{"formula": "L10 FeNi", "sg": "#123", "case": "(110) surface, 3.5 Å thick layer", "xc": "MACE-MPA-0 (machine-learned potential)", "E_surf [J/m²]": 2.08}
{"formula": "In2BrI", "sg": "Amm2", "case": "(010) surface, 11.6 Å film", "xc": "PBEsol", "E_surf [J/m²]": 0.18}
{"formula": "FeSi-type PtAl", "case": "(001) surface, 4.9 Å thick layer", "xc": "r2SCAN", "remark": "doubtful: it includes the strain energy of another functional's geometry", "E_surf [J/m²]": 1.54}
{"formula": "silver selenide (AgSe)", "sg": "#216", "case": "(110) surface, 4.2 Å thick layer", "xc": "PBE", "E_surf [J/m²]": 0.23}
{"formula": "B2AlAsSb2", "sg": "P3m1", "case": "(11-20) surface, 3.8 Å film", "xc": "r2SCAN", "remark": "doubtful: it includes the strain energy of another functional's geometry", "E_surf [J/m²]": 0.77}
{"formula": "NaCl-type GdN", "case": "(110) surface, 8.7 Å thick layer", "xc": "PBEsol", "E_surf [J/m²]": 2.15}
{"formula": "Sn-In compound SnIn", "sg": "#12", "case": "(010) surface, 10.1 Å thick layer", "xc": "PET-OMAD-S (machine-learned potential)", "E_surf [J/m²]": 0.46}
{"formula": "Sn2CGe", "sg": "#160", "case": "(11-20) surface, 3.9 Å thick layer", "xc": "PBE", "remark": "doubtful: it includes the strain energy of another functional's geometry", "E_surf [J/m²]": 0.43}
{"formula": "CaCd3", "sg": "Pm-3m", "case": "(111) surface, 7.9 Å film", "xc": "revPBE", "E_surf [J/m²]": 0.53}
{"formula": "SnGe2STe2", "sg": "Cm", "case": "(010) surface, 8.4 Å film", "xc": "PBE", "E_surf [J/m²]": 0.22}
{"formula": "scandium aluminum nitride (Sc3AlN4)", "sg": "#12", "case": "(010) surface, 7.7 Å thick layer", "xc": "PBEsol", "E_surf [J/m²]": 2.86}
{"formula": "Cd5Se2Te3", "sg": "#119", "case": "(100) surface, 4.5 Å thick layer", "xc": "PBEsol", "E_surf [J/m²]": 0.25}
{"formula": "cadmium zinc oxide (Cd3ZnO4)", "sg": "#12", "case": "(010) surface, 4.9 Å thick layer", "xc": "PBE", "E_surf [J/m²]": 0.94}
{"formula": "In2AlP2Sb", "sg": "#44", "case": "(010) surface, 4.2 Å thick layer", "xc": "PBE", "remark": "doubtful: it includes the strain energy of another functional's geometry", "E_surf [J/m²]": 0.43}
{"formula": "tantalum tungsten nitride (TaW2N3)", "sg": "#187", "case": "(11-20) surface, 7.3 Å thick layer", "xc": "PET-OMat-S (machine-learned potential)", "E_surf [J/m²]": 1.91}
{"formula": "MgO", "sg": "Fm-3m", "case": "(001) surface, 17.0 Å film", "xc": "r2SCAN", "remark": "doubtful: it includes the strain energy of another functional's geometry", "E_surf [J/m²]": 1.16, "experiment": "surface energy = 1.2 J/m² ((001) face, extrapolated to 0 K)"}
{"formula": "Sc4InN5", "sg": "C2/m", "case": "(100) surface, 13.8 Å film", "xc": "PBEsol", "E_surf [J/m²]": 3.31}
{"formula": "hafnium silicide (Hf3Si2)", "sg": "#127", "case": "(100) surface, 14.0 Å thick layer", "xc": "PBEsol", "E_surf [J/m²]": 2.59}
{"formula": "Ba-Sr compound Ba3Sr", "sg": "#225", "case": "(110) surface, 10.3 Å thick layer", "xc": "PBE", "remark": "doubtful: it includes the strain energy of another functional's geometry", "E_surf [J/m²]": 0.33}
{"formula": "GaAlNAs", "sg": "#160", "case": "(11-20) surface, 5.3 Å thick layer", "xc": "LDA", "remark": "doubtful: it includes the strain energy of another functional's geometry", "E_surf [J/m²]": 0.66}
{"formula": "lead tin selenide (Pb2SnSe3)", "sg": "#71", "case": "(100) surface, 6.4 Å thick layer", "xc": "r2SCAN", "E_surf [J/m²]": 0.54}
{"formula": "WC-type NbN", "sg": "#187", "case": "(11-20) surface, 8.9 Å thick layer", "xc": "PBE", "E_surf [J/m²]": 2.85}
{"formula": "anti-CdI2-type Ti2O", "sg": "#164", "case": "(10-10) surface, 12.9 Å thick layer", "xc": "LDA", "remark": "doubtful: it includes the strain energy of another functional's geometry", "E_surf [J/m²]": 3.01}
{"formula": "AlPO4", "sg": "#4", "case": "(001) surface, 4.5 Å thick layer", "xc": "PBE", "E_surf [J/m²]": 0.43}
{"formula": "AuInSn", "sg": "C2/m", "case": "(110) surface, 10.7 Å film", "xc": "r2SCAN", "E_surf [J/m²]": 0.58}
{"formula": "BaNCSCl", "sg": "#11", "case": "(010) surface, 9.3 Å thick layer", "xc": "LAK", "remark": "doubtful: it includes the strain energy of another functional's geometry", "E_surf [J/m²]": 0.37}
{"formula": "Rh-Cd-Pb compound Rh2CdPb3", "sg": "#42", "case": "(110) surface, 7.5 Å thick layer", "xc": "PBE", "E_surf [J/m²]": 0.74}
{"formula": "sodium beryllium oxide (Na2Be2O3)", "sg": "#14", "case": "(001) surface, 4.9 Å thick layer", "xc": "MACE-MPA-0+D3(BJ) (machine-learned potential)", "E_surf [J/m²]": 1.03}
{"formula": "In", "sg": "#139", "case": "(001) surface, 18.3 Å thick layer", "xc": "PW91", "remark": "doubtful: it includes the strain energy of another functional's geometry", "E_surf [J/m²]": 0.38, "experiment": "In (I4/mmm): mean surface energy = 0.674 J/m² (high temperature, near melting point)"}
{"formula": "CsCl-type MgPd", "sg": "#221", "case": "(110) surface, 9.0 Å thick layer", "xc": "MACE-MPA-0 (machine-learned potential)", "E_surf [J/m²]": 1.07}
{"formula": "ThCr2Si2-type ScCo2Si2", "case": "(100) surface, 5.6 Å thick layer", "xc": "PBEsol", "E_surf [J/m²]": 2.56}
{"formula": "lanthanum nickel germanide (LaNi2Ge2)", "sg": "#139", "case": "(100) surface, 4.2 Å thick layer", "xc": "r2SCAN", "remark": "doubtful: it includes the strain energy of another functional's geometry", "E_surf [J/m²]": 1.32}